DFT results

the reaction Ir(cod)Cp(g) + 2 chd(g) → Ir(s) + 3 C6H6(g) + 7/2 C2H2(g) + 4 H2(g) (chd: 1,3-cyclohexadiene, cod: 1,5-cyclooctadiene) was studied in r2SCAN+rVV10//rev-vdW-DF2 (remark: this method missed its lab check, putting depositions too far uphill), where its electronic energy change of the reaction, ΔE equals 8.15 eV, its thermodynamic driving force as ΔG of reaction at 200 °C, each gas at 1 bar equals 1.73 eV, its thermodynamic driving force as ΔG of reaction at 300 °C, each gas at 1 bar equals 0.64 eV and its thermodynamic driving force as ΔG of reaction at 400 °C, each gas at 1 bar equals -0.47 eV.
the reaction 7/11 ZrSi2(s) + SiH3N(CH3)2(g) → 1/11 Si3N4(s) + 2 SiC(s) + 7/11 ZrN(s) + 9/2 H2(g) was studied in r2SCAN+rVV10//rev-vdW-DF2 (remark: not checked against measurements), where its electronic energy change of the reaction, ΔE equals -2.11 eV, its thermodynamic driving force as ΔG of reaction at 200 °C, each gas at 1 bar equals -4.39 eV, its thermodynamic driving force as ΔG of reaction at 300 °C, each gas at 1 bar equals -4.72 eV and its thermodynamic driving force as ΔG of reaction at 400 °C, each gas at 1 bar equals -5.06 eV.
Within optB88-vdW//rev-vdW-DF2, the reaction of gaseous HfCl₄ with 8 SiH₃Cl(g) to give solid HfSi₂, 6 SiCl₂(g) and 12 H₂(g) (remark: this method missed its lab check, putting depositions too far uphill) is found to have an electronic energy change of the reaction, ΔE of 8.81 eV, a thermodynamic driving force as ΔG of reaction at 200 °C, each gas at 1 bar of 2.97 eV, a thermodynamic driving force as ΔG of reaction at 300 °C, each gas at 1 bar of 1.89 eV and a thermodynamic driving force as ΔG of reaction at 400 °C, each gas at 1 bar of 0.80 eV.
Within r2SCAN+rVV10//rev-vdW-DF2, the reaction MoCl4(g) + 2 SiH3Cl(g) → MoSi2(s) + 6 HCl(g) (remark: this method missed its lab check, putting depositions too far uphill) is found to have an electronic energy change of the reaction, ΔE of 0.57 eV, a thermodynamic driving force as ΔG of reaction at 200 °C, each gas at 1 bar of -1.01 eV, a thermodynamic driving force as ΔG of reaction at 300 °C, each gas at 1 bar of -1.33 eV and a thermodynamic driving force as ΔG of reaction at 400 °C, each gas at 1 bar of -1.65 eV.
Within rev-vdW-DF2, the reaction Ru(cymene)(chd)(g) + 43/3 O3(g) → Ru(s) + 16 CO2(g) + 11 H2O(g) (chd: 1,3-cyclohexadiene, cymene: p-cymene) (remark: this method missed its lab check, putting depositions too far uphill) is found to have an electronic energy change of the reaction, ΔE of -107.25 eV, a thermodynamic driving force as ΔG of reaction at 200 °C, each gas at 1 bar of -114.62 eV, a thermodynamic driving force as ΔG of reaction at 300 °C, each gas at 1 bar of -116.27 eV and a thermodynamic driving force as ΔG of reaction at 400 °C, each gas at 1 bar of -117.90 eV.
Within RPBE//rev-vdW-DF2, the reaction 4 Pt(s) + Si2H6(g) → 2 Pt2Si(s) + 3 H2(g) (remark: not checked against measurements) is found to have an electronic energy change of the reaction, ΔE of -4.37 eV, a thermodynamic driving force as ΔG of reaction at 200 °C, each gas at 1 bar of -5.34 eV, a thermodynamic driving force as ΔG of reaction at 300 °C, each gas at 1 bar of -5.51 eV and a thermodynamic driving force as ΔG of reaction at 400 °C, each gas at 1 bar of -5.69 eV.
the reaction Ti(N(CH3)2)3Cp(g) + 1/2 Si2H6(g) → TiSi(s) + 3 CH3NCH2(g) + 5/2 C2H4(g) + 1/2 H2(g) was studied in RPBE//rev-vdW-DF2 (remark: this method missed its lab check, putting depositions too far uphill), where its electronic energy change of the reaction, ΔE equals 2.65 eV, its thermodynamic driving force as ΔG of reaction at 200 °C, each gas at 1 bar equals -0.95 eV, its thermodynamic driving force as ΔG of reaction at 300 °C, each gas at 1 bar equals -1.64 eV and its thermodynamic driving force as ΔG of reaction at 400 °C, each gas at 1 bar equals -2.33 eV.
the reaction 1/2 [RhCl(CO)2]2(g) + 1/4 [AlH(CH3)2]2(g) → Rh(s) + 1/2 Al(CH3)Cl2(g) + 2 CO(g) + 1/2 CH4(g) was studied in optB88-vdW//rev-vdW-DF2 (remark: this method missed its lab check, putting depositions too far uphill), where its electronic energy change of the reaction, ΔE equals 0.39 eV.
Within r2SCAN+rVV10//rev-vdW-DF2, the reaction 3/2 [RhCl3]2(g) + 7/2 Si2H6(g) → Rh3Si4(s) + 3 SiHCl3(g) + 9 H2(g) (remark: this method missed its lab check, putting depositions too far uphill) is found to have an electronic energy change of the reaction, ΔE of -18.81 eV, a thermodynamic driving force as ΔG of reaction at 200 °C, each gas at 1 bar of -22.10 eV, a thermodynamic driving force as ΔG of reaction at 300 °C, each gas at 1 bar of -22.71 eV and a thermodynamic driving force as ΔG of reaction at 400 °C, each gas at 1 bar of -23.33 eV.
the reaction 9 Mo2N(s) + (CH3)3CNH2(g) → 4 Mo2C(s) + 10 MoN(s) + 11/2 H2(g) was studied in r2SCAN+rVV10//rev-vdW-DF2 (remark: not checked against measurements), where its electronic energy change of the reaction, ΔE equals -0.79 eV, its thermodynamic driving force as ΔG of reaction at 200 °C, each gas at 1 bar equals -3.88 eV, its thermodynamic driving force as ΔG of reaction at 300 °C, each gas at 1 bar equals -4.26 eV and its thermodynamic driving force as ΔG of reaction at 400 °C, each gas at 1 bar equals -4.65 eV.
Within rev-vdW-DF2, the reaction 5 Sc(N(CH3)2)3(g) + 9/2 SiCl4(g) → Sc5Si3(s) + 11 CH3NCH2(g) + 3/2 SiCl2(g) + 4 HCN(g) + 4 CH4(g) + 15 HCl(g) (remark: this method missed its lab check, putting depositions too far uphill) is found to have an electronic energy change of the reaction, ΔE of 30.03 eV, a thermodynamic driving force as ΔG of reaction at 200 °C, each gas at 1 bar of 9.22 eV, a thermodynamic driving force as ΔG of reaction at 300 °C, each gas at 1 bar of 5.45 eV and a thermodynamic driving force as ΔG of reaction at 400 °C, each gas at 1 bar of 1.68 eV.
the reaction Mo((CH3)3CN)2(N(CH3)2)2(g) → Mo(s) + 4/3 (CH3)3CNH2(g) + 2/3 CH3C(CH2)CH3(g) + 2 CH3NCH2(g) + 1/3 N2(g) was studied in rev-vdW-DF2 (remark: this method missed its lab check, putting depositions too far uphill), where its electronic energy change of the reaction, ΔE equals 1.92 eV, its thermodynamic driving force as ΔG of reaction at 200 °C, each gas at 1 bar equals -0.78 eV, its thermodynamic driving force as ΔG of reaction at 300 °C, each gas at 1 bar equals -1.29 eV and its thermodynamic driving force as ΔG of reaction at 400 °C, each gas at 1 bar equals -1.81 eV.
Within r2SCAN+rVV10//rev-vdW-DF2, the reaction 5/3 AlH3(N(CH3)3)(g) + WBr5(g) → W(s) + 5/3 AlBr3(g) + 5/3 N(CH3)3(g) + 5/2 H2(g) (remark: this method missed its lab check, putting depositions too far uphill) is found to have an electronic energy change of the reaction, ΔE of -4.16 eV, a thermodynamic driving force as ΔG of reaction at 200 °C, each gas at 1 bar of -6.17 eV, a thermodynamic driving force as ΔG of reaction at 300 °C, each gas at 1 bar of -6.56 eV and a thermodynamic driving force as ΔG of reaction at 400 °C, each gas at 1 bar of -6.95 eV.
the reaction 2 Mo(N(CH3)2)4(g) + 8/3 (CH3)3CNH2(g) → Mo2N(s) + 8/3 CH3C(CH2)CH3(g) + 8 HN(CH3)2(g) + 5/6 N2(g) was studied in rev-vdW-DF2 (remark: this method missed its lab check, putting depositions too far uphill), where its electronic energy change of the reaction, ΔE equals -0.31 eV, its thermodynamic driving force as ΔG of reaction at 200 °C, each gas at 1 bar equals -5.78 eV, its thermodynamic driving force as ΔG of reaction at 300 °C, each gas at 1 bar equals -6.85 eV and its thermodynamic driving force as ΔG of reaction at 400 °C, each gas at 1 bar equals -7.91 eV.
Within optB88-vdW//rev-vdW-DF2, the reaction Cu(hfac)(cod)(g) + 1/2 HCOOH(g) → Cu(s) + Hhfac(g) + cod(g) + 1/2 CO2(g) (Hhfac: hexafluoroacetylacetone (enol), cod: 1,5-cyclooctadiene, hfac: hexafluoroacetylacetonate) (remark: this method missed its lab check, putting depositions too far uphill) is found to have an electronic energy change of the reaction, ΔE of 0.09 eV, a thermodynamic driving force as ΔG of reaction at 200 °C, each gas at 1 bar of -0.74 eV, a thermodynamic driving force as ΔG of reaction at 300 °C, each gas at 1 bar of -0.91 eV and a thermodynamic driving force as ΔG of reaction at 400 °C, each gas at 1 bar of -1.06 eV.
the reaction of 2 RuH₂(PF₃)₄, 3 SiCl₄ and 4 H₂, all gaseous, to give solid Ru₂Si₃ plus 8 PF₃ and 12 HCl in the gas phase was studied in optB88-vdW//rev-vdW-DF2 (remark: this method missed its lab check, putting depositions too far uphill), where its electronic energy change of the reaction, ΔE equals 10.87 eV, its thermodynamic driving force as ΔG of reaction at 200 °C, each gas at 1 bar equals 2.12 eV, its thermodynamic driving force as ΔG of reaction at 300 °C, each gas at 1 bar equals 0.42 eV and its thermodynamic driving force as ΔG of reaction at 400 °C, each gas at 1 bar equals -1.26 eV.